Calculated properties

When MnPtCr2O8 in Cmmm is calculated with r2SCAN+U, the ⟨q_Bader⟩(Mn) is 2.05 e, the ⟨q_Bader⟩(Pt) is 1.83 e, the ⟨q_Bader⟩(Cr) is 2.05 e and the ⟨q_Bader⟩(O) is -1.00 e.
We ran r2SCAN+rVV10 on SrCa2LaTe4 in P2/m and found that its T_vis of a 10 nm film is 89 %, its hyperbolic bandwidth is 0.00 eV and its ⟨ε2^inter⟩ (800–2500 nm) is 1.0.
When CuRuO4 in Pnc2 is calculated with r2SCAN+U, the largest sphere-integrated spin magnetisation is 0.84 Bohr magnetons, the splitting between spin-up and spin-down bands averaged over the top 1 eV of filled states is 0.092 eV, the average spin splitting within 1 eV above the conduction band minimum is 0.060 eV, the maximum spin polarisation of the current is 48 % and the ΔE (lowest non-altermagnetic order minus lowest altermagnetic order) is 13 meV per magnetic atom.
We ran r2SCAN+rVV10 on CaGeBi in Cmcm and found that its interband contribution to ε2 at 3 eV is 12 and its interband contribution to ε2 at 5 eV is 7.1.
When CsHSi2O5 in Pnma is calculated with DFT-r2SCAN, the hole effective mass along [001] is 3.9 m0, the hole effective mass along b is 13 m0 and the hole effective mass along [100] is 22 m0.
When C7H7N3 in Pca21 is calculated with r2SCAN+rVV10, the ⟨q_Bader⟩(C) is 0.27 e, the ⟨q_Bader⟩(H) is 0.28 e and the ⟨q_Bader⟩(N) is -1.29 e.
When SrGdAgS3 in C2/m is calculated with DFT-r2SCAN, the theoretical Eg (direct) is 1.23 eV.
We ran r2SCAN shifted to the HSE06 gap on KSbO(OH)4 in P-1 and found that its refractive index at 589 nm for light polarized almost perpendicular to the bc plane is 1.63, its 589 nm refractive index along an indicatrix axis inclined at 19° to b is 1.64 and its refractive index (589 nm, 12° from c) is 1.65.